First-principles data

With r²SCAN+rVV10, we obtain for the ligand transfer F* + BCl3 → Cl* + BFCl2, which hands Cl to a top Si atom (originally bonded to 3 O and 1 F) on F-covered amorphous SiO2 (4.1 F atoms/nm²) (A = 1.45 nm² per surface cell) (remark: one patch of a glass that a learned potential made) an interatomic Cl-Si distance in the activated complex (bond made by the reaction) of 2.34 Å, an interatomic B-F distance in the activated complex (bond made by the reaction) of 1.52 Å, a B-Cl separation at the saddle point (bond broken in the reaction) of 1.97 Å, a F-Si separation at the saddle point (bond broken in the reaction) of 1.85 Å and a lower bound on ν‡, the imaginary frequency at the saddle point of 86 cm⁻¹.